Computed values

fergusonite LuNbO4 (C2/c); HSE06; calculated band gap: 5.3 eV
Sc4Pt2Ag(0001) surface (R-3m), 14.8 Å slab; GGA-PBEsol; calculated band gap: 0.0 eV
MoPd2Ge3 (Pmc21), (110) surface, 10.0 Å film; r²SCAN+SOC; calculated band gap: 0.0 eV
SrAuCuGe2(100) surface (I-4m2), 10.9 Å slab; HSEsol; calculated band gap: 0.0 eV
Hg4ZnS5 (I-4m2), (100) surface, 8.1 Å film; SOGGA; calculated band gap: 0.8 eV
CsNa2F3 (Immm), (010) surface, 9.1 Å film; HSE06; calculated band gap: 6.8 eV
Pd3AuCu2Sn8 (Pm); HSE12s; calculated band gap: 0.0 eV
ordered CdSe0.5Te0.5 (Cm); GGA-PBEsol; calculated band gap: 0.4 eV
CoPt2Cu4 (Immm); WC; calculated band gap: 0.0 eV
BaPd2Au(11-20) surface (R-3m), 4.6 Å slab; r²SCAN; calculated band gap: 0.0 eV
Li4V4Os4SnPb3 (P-43m); HSE06; calculated band gap: 0.7 eV
Ru2Ni(001) surface (Cmcm), 4.2 Å slab; HSE06; calculated band gap: 0.0 eV
Ag3Sn4(001) surface (C2/m), 11.1 Å slab; HSE12s; calculated band gap: 0.0 eV
V2RhPt3(110) surface (Pmm2), 6.6 Å slab; HSE06; calculated band gap: 0.0 eV
LaFePtB2 (F222); BEEF-vdW; calculated band gap: 0.0 eV
rhombohedral sodium azide(10-10) surface, 8.4 Å slab; rev-vdW-DF2; calculated band gap: 1.5 eV
K2AgAuS2 (C2/m); HSE03; calculated band gap: 2.8 eV
SrSnS2 (Cm); HSE06; calculated band gap: 0.8 eV
RhCo(110) surface (I4_1/amd), 9.0 Å slab; r²SCAN; calculated band gap: 0.0 eV
Ti2Pt2GaSb(110) surface (I-42d), 10.7 Å slab; HSE12s; calculated band gap: 0.2 eV
AuAlClBr3 (P1), 2D form, 2L; HSE06+D3; calculated band gap: 3.9 eV
Ti3Zn2N(001) surface (P4_132), 8.4 Å slab; HSE06; calculated band gap: 0.0 eV
Ge2ZrF8 (C2/m); LDA; calculated band gap: 4.1 eV
ErFe2B2(100) surface (I4/mmm), 7.1 Å slab; PBEsol+DMFT (remark: 4f levels left out); calculated band gap: 0.0 eV